Calculated properties

r²SCAN predicts that the recoil ejection of Br from the surface of Br/Cu(111) at a coverage of 1.5 atoms/nm² (kick along the outward normal to the Br atom, which has 3 Br-Cu bonds to the surface and is outermost, 0.66 nm² cell at 0 K) has a mean length of its Br-Cu bonds to the surface (before the kick) of 2.51 Å, a Bader effective charge of the struck bromine atom before momentum transfer of -0.44 e and a mean Bader charge ⟨q_Cu⟩ of its bonding partners before the recoil of 0.10 e.